Q: What does PBEsol give for RhKSe<sub>2</sub> in P-3m1?
A: The softest optical mode frequency at q = 0 (negative if unstable) is 96.41 cm-1.

Task: estimate the MACE-MPA-0 (machine-learned potential) result for a Ni<sub>2</sub>GeSi(010) slab in Pmc2<sub>1</sub> (5.6 Å slab).
Answer: surface energy 1.85 J m⁻²

Task: estimate the HSE06 result for a BiIn<sub>3</sub>Te<sub>4</sub>(100) slab in I4/mmm (6.2 Å slab) (remark: doubtful: it includes the strain energy of another functional's geometry).
Answer: surface energy 0.14 J m⁻²

Q: What does r²SCAN give for NiPdPt<sub>2</sub>Fe<sub>6</sub> in P4mm?
A: The electronic density of states near the Fermi level (within about 0.4 eV) is 0.644 states/eV per atom, the electron spin polarization in an energy window around E<sub>F</sub> is -60.67 % and the largest local magnetic moment (spin contribution) is 3.284 μB.

Q: What does r²SCAN give for a SnTi<sub>3</sub>(100) slab in I4/mmm (4.0 Å slab)?
A: The work function Φ is 3.92 eV.

Q: What does r²SCAN give for Zr substituting for Ta (next to 4 Mo and 10 Ta) in Ta5Mo2 in R-3m (2.5% Zr)?
A: The electronic density of states near the Fermi level (within about 0.4 eV) is 0.903 states/eV per atom.

Task: estimate the LDA result for NiNbSi in Imma.
Answer: electronic density of states near the Fermi level (within about 0.4 eV) 0.661 states/eV per atom

Q: What does r²SCAN-L give for Zn substituting for Ge in Pd2Ge in I4/mmm (1 in 8) (remark: doubtful: it includes the strain energy of another functional's geometry)?
A: The ΔE<sub>sub</sub> is 0.07 eV.

Task: estimate the BEEF-vdW result for a neutral aluminum antisite on the iridium site (Al<sub>Ir</sub>) in Al<sub>6</sub>CuIr in P4/mmm (32-atom supercell, elemental reference states) (remark: doubtful: it includes the strain energy of another functional's geometry).
Answer: ΔE<sub>f</sub> 1.75 eV

Q: What does HSE06+D3(BJ) give for Al substituting for Ta (site 1 of 2) in 4Hb-TaS2 in P63/mmc (1 in 12)?
A: The electronic density of states near the Fermi level (within about 0.4 eV) is 0.385 states/eV per atom.

Q: What does r²SCAN give for the (100) surface of FeCoPt2 in I4/mmm (7.5 Å film)?
A: The work function Φ is 4.95 eV.

Task: estimate the HSE06 result for a gallium-on-germanium substitution (Ga<sub>Ge</sub>) in CoTiGe in Pnma (1 out of 8).
Answer: ΔE<sub>sub</sub> 0.59 eV

Q: What does r²SCAN+D3(BJ)-ATM give for a VMgN<sub>2</sub>(10-10) slab in R-3m (5.8 Å slab)?
A: The net magnetic moment μ is 0.25 μB per atom.

Q: What does r²SCAN+rVV10 give for a neutral In vacancy (site 2 of 2) in MnIn2GeO6 in R3 (40-atom cell)?
A: The total spin moment per cell is 17 μB and the largest local magnetic moment (spin contribution) is 4.310 μB.

Task: estimate the HSE06 result for CuPt<sub>3</sub>La<sub>4</sub> in Pmm2.
Answer: electronic density of states near the Fermi level (within about 0.4 eV) 0.679 states/eV per atom

Q: What does PBEsol give for Co<sub>8</sub>Y<sub>3</sub>Mg in R3m?
A: The electronic density of states near the Fermi level (within about 0.4 eV) is 1.205 states/eV per atom, the electron spin polarization in an energy window around E<sub>F</sub> is -51.06 % and the largest local magnetic moment (spin contribution) is 1.213 μB.